AgHg2GaS4 (Pmn21) | PET-OMAD-S (machine-learned potential) | bulk modulus B: 62 GPa